Simulation summary

[HSE06] O₇Si₂SrTi (Cmcm, No. 63), (010) surface plane, outermost layer Sr, subsurface 4 O, from the bulk band edges: ionisation energy = 6.83 eV
[r2SCAN with HSE06 band edges] xenotime yttrium(III) phosphate (I4₁/amd, No. 141), carbon incorporated on the oxygen sublattice (C_O), at the allowed chemical potentials that minimize its formation energy (remark: further charges may be stable): defect formation energy at mid-gap = 4.34 eV
[HSE06] zinc-blende InP (F-43m), Mg on In's site: trap level E_t − E_v (0/-) = 0.04 eV, trap depth E_c − E_t (0/-) = 1.37 eV [expt.: InP (F-43m): defect level above the valence band 41 meV (for Mg, shallow acceptor), defect level above the valence band 41 meV (for Mg, shallow acceptor, cation site)]
[PBE0] β-trisilicon tetranitride, phosphorus–carbon defect pair (P_Si–C_N): trap level E_t − E_v (2+/+) = 0.73 eV, trap level E_t − E_v (+/0) = 1.40 eV, trap level E_t − E_v (0/2-) = 5.20 eV
[r2SCAN with HSE06 band edges] AgBa₂Si₃ (Fddd, No. 70), silver vacancy (V_Ag): trap level E_t − E_v (0/-) = 0.01 eV, trap depth E_c − E_t (0/-) = 0.16 eV
[r2SCAN+rVV10 with HSE06 band edges] SnSiSe3 (P21/c), Sn vacancy, in the growth that favours it most (remark: further charges may be stable): formation energy at the VBM for charge state 0 = 1.45 eV, formation energy at the VBM for charge state -1 = 1.83 eV, formation energy at the VBM for charge state -2 = 2.43 eV
[r2SCAN with HSE06 band edges] S₂Sc₂Se (Immm, No. 71), native selenium interstitial (Seᵢ) (remark: further charges may be stable): E_ZPL (electron capture, initial charge +3) = 1.84 eV, Franck–Condon relaxation energy on electron trapping by the +3 charge state = 0.40 eV, mean phonon energy ħω for electron capture at q = +3 = 29 meV, lower-bound Huang-Rhys factor for capture of an electron by the defect with charge +3 = 13.9, classical nonradiative multiphonon (NMP) barrier for electron capture in charge state +3 = 1.29 eV, PL band maximum ħω_max for radiative capture of a CBM electron in charge state +3 = 1.44 eV
[r2SCAN with HSE06 band edges] Dy3AgGeS7 (P63), Mg on Dy's site, in the growth that favours it most (remark: further charges may be stable): defect formation energy at mid-gap = 0.72 eV